Hf2ZrIn3 in Cmmm by r2SCAN → unscreened Drude plasma energy 5.01 eV, lowest principal unscreened plasma frequency 4.19 eV, lowest plasmon energy 14.16 eV, α_s (opaque sample) 47 %, luminous transmittance of a 10 nm thick film 27 %, hyperbolic bandwidth 0.00 eV
CuPd4La in P-6m2 by r2SCAN → unscreened Drude plasma energy 3.73 eV, lowest principal unscreened plasma frequency 3.56 eV, lowest plasmon energy 7.82 eV, quasi-static Q_LSPR (−ε_1/ε_2) at 633 nm 0.05, α_s (opaque sample) 41 %, luminous transmittance of a 10 nm thick film 20 %
Zn2SrGeSi in I4mm by r2SCAN → unscreened Drude plasma energy 3.86 eV, lowest principal unscreened plasma frequency 3.07 eV, lowest plasmon energy 13.92 eV, α_s (opaque sample) 49 %, luminous transmittance of a 10 nm thick film 20 %, hyperbolic bandwidth 0.00 eV
Sr3Pd4In4 in I-43m by r2SCAN → unscreened Drude plasma energy 2.78 eV, lowest plasmon energy 9.41 eV, quasi-static Q_LSPR (−ε_1/ε_2) at 633 nm 0.73, α_s (opaque sample) 36 %, luminous transmittance of a 10 nm thick film 41 %, avg. Im ε_inter for λ from 800 to 2500 nm 52
LaRu2Si2N in I4/mmm by r2SCAN → unscreened Drude plasma energy 2.71 eV, lowest plasmon energy 17.30 eV, α_s (opaque sample) 53 %, luminous transmittance of a 10 nm thick film 32 %, hyperbolic bandwidth 0.00 eV, avg. Im ε_inter for λ from 800 to 2500 nm 25
ZnRh5Sc4 in P4/mmm by r2SCAN → unscreened Drude plasma energy 4.21 eV, lowest principal unscreened plasma frequency 4.09 eV, lowest plasmon energy 10.99 eV, quasi-static Q_LSPR (−ε_1/ε_2) at 633 nm 0.40, α_s (opaque sample) 42 %, luminous transmittance of a 10 nm thick film 39 %
Ba2PtGa7 in P-4m2 by r2SCAN → unscreened Drude plasma energy 4.16 eV, lowest principal unscreened plasma frequency 2.88 eV, lowest plasmon energy 12.06 eV, quasi-static Q_LSPR (−ε_1/ε_2) at 633 nm 0.23, α_s (opaque sample) 38 %, luminous transmittance of a 10 nm thick film 21 %
InPd4Ba2Ge3 in P-4m2 by r2SCAN → unscreened Drude plasma energy 4.10 eV, lowest principal unscreened plasma frequency 3.14 eV, lowest plasmon energy 11.86 eV, quasi-static Q_LSPR (−ε_1/ε_2) at 633 nm 0.73, α_s (opaque sample) 36 %, luminous transmittance of a 10 nm thick film 41 %
Sn2Au3Ca in C2/m by r2SCAN → unscreened Drude plasma energy 4.50 eV, lowest principal unscreened plasma frequency 3.64 eV, lowest plasmon energy 11.77 eV, quasi-static Q_LSPR (−ε_1/ε_2) at 633 nm 0.39, α_s (opaque sample) 35 %, luminous transmittance of a 10 nm thick film 21 %
ordered Mg2.5Zn0.5Pd in Pbam by r2SCAN → unscreened Drude plasma energy 5.94 eV, lowest principal unscreened plasma frequency 5.81 eV, lowest plasmon energy 12.05 eV, quasi-static Q_LSPR (−ε_1/ε_2) at 633 nm 1.3, α_s (opaque sample) 22 %, luminous transmittance of a 10 nm thick film 29 %
Rh2MgY6 in Immm by r2SCAN → unscreened Drude plasma energy 1.57 eV, lowest principal unscreened plasma frequency 1.18 eV, lowest plasmon energy 11.58 eV, quasi-static Q_LSPR (−ε_1/ε_2) at 633 nm 0.13, α_s (opaque sample) 42 %, luminous transmittance of a 10 nm thick film 26 %
Ga9Ag2La3 in Immm by r2SCAN → unscreened Drude plasma energy 3.50 eV, lowest principal unscreened plasma frequency 3.07 eV, lowest plasmon energy 13.42 eV, quasi-static Q_LSPR (−ε_1/ε_2) at 633 nm 0.01, α_s (opaque sample) 38 %, luminous transmittance of a 10 nm thick film 16 %
Al3CuLa4 in P4/mmm by r2SCAN → unscreened Drude plasma energy 3.43 eV, lowest principal unscreened plasma frequency 3.33 eV, lowest plasmon energy 11.89 eV, quasi-static Q_LSPR (−ε_1/ε_2) at 633 nm 0.15, α_s (opaque sample) 39 %, luminous transmittance of a 10 nm thick film 18 %
InPtPdZr in F-43m by r2SCAN → unscreened Drude plasma energy 4.60 eV, lowest plasmon energy 7.61 eV, α_s (opaque sample) 45 %, luminous transmittance of a 10 nm thick film 36 %, avg. Im ε_inter for λ from 800 to 2500 nm 34
Ni4Y3 in Immm by r2SCAN → unscreened Drude plasma energy 3.19 eV, lowest principal unscreened plasma frequency 1.95 eV, lowest plasmon energy 8.93 eV, quasi-static Q_LSPR (−ε_1/ε_2) at 633 nm 0.20, α_s (opaque sample) 40 %, luminous transmittance of a 10 nm thick film 21 %
Ir3NbY2 in P6_3/mmc by r2SCAN → unscreened Drude plasma energy 3.46 eV, lowest principal unscreened plasma frequency 3.38 eV, lowest plasmon energy 13.77 eV, α_s (opaque sample) 44 %, luminous transmittance of a 10 nm thick film 20 %, hyperbolic bandwidth 0.00 eV